Calculated properties

A (100) film of In8Se (about 11 Å thick, with Ga for the outermost In) was studied in HSE06 hybrid DFT, where its calculated band gap equals 0.00 eV.